First-principles data

Calculations on TlCuTe (P63/mmc) with r2SCAN+rVV10 yield a net magnetization of 0.00 Bohr magnetons per atom.
With r2SCAN+rVV10, we obtain for monoclinic BBa$_2$SbSe$_5$ (C2) (gap: HSE06, wavelength: 589, thickness: 500) a theoretical Kane energy parameter of the lowest vertical band-to-band transition of 0.03 eV.
Calculations on orthorhombic F$_3$KPb (Cmcm) with HSE06 yield a theoretical electronic band gap of 4.72 eV.
Calculations on rhombohedral As$_7$Sm$_2$Zn$_6$ (R$\bar{3}$m) with r²SCAN yield a volume of 22.3 Å³/atom.
In the lab, Sc2O3 (Ia-3) shows a density of 3.88 g/cm³ and a cohesive energy of 7.07 eV per atom (heats of formation). With r²SCAN, we obtain for rhombohedral scandia (Sc$_2$O$_3$) (R$\bar{3}$c) a crystallographic density D$_x$ of 3.92 g/cm^3, a signed distance to the hull of all other phases (positive above) of 37 meV atom⁻¹ and a cohesive energy E$_c$ of 7.14 eV per atom.
Calculations on trigonal Cl$_6$RbVW (P3m1) with r2SCAN+U yield a crystallographic density D$_x$ of 3.28 g/cm^3 and a signed distance to the hull of all other phases (positive above) of 15 meV atom⁻¹.
Calculations on trigonal HgMnO$_6$Te (P312) with r2SCAN+U yield a crystallographic density D$_x$ of 7.17 g/cm^3 and a signed distance to the hull of all other phases (positive above) of -42 meV atom⁻¹.
With an optimally tuned hybrid (PBE-based, with a spin-orbit correction), we obtain for tetragonal strontium azide (Sr(N$_3$)$_2$) (I422) a theoretical difference between the minimum direct gap and the fundamental gap with the optimally tuned hybrid functional of 0.00 eV.
Experimentally, LaRhO3 (Pnma) has a density of 7.866 g/cm³ (perovskite, from unit-cell volume). With PBE, we obtain for orthorhombic lanthanum rhodate (LaRhO$_3$) (Pnma) a crystallographic density D$_x$ of 7.53 g/cm^3, a signed distance to the hull of all other phases (positive above) of -29 meV atom⁻¹ and a cohesive energy E$_c$ of 5.98 eV per atom.
Calculations on BaSr2Cl6 (P-3m1) with DD-r2SCANH with spin-orbit coupling yield a difference between the lowest direct and fundamental band gaps (E$_{dir}$ − E$_g$) in DD-r2SCANH of 0.08 eV.
With r²SCAN, we obtain for CeRu4Sb12 (Im-3) a volume of 23.9 Å³/atom.
Calculations on cubic tricesium hexafluoroaluminate (Cs$_3$AlF$_6$) (Fm$\bar{3}$m) with PBE yield a net magnetization of 0.00 Bohr magnetons per atom.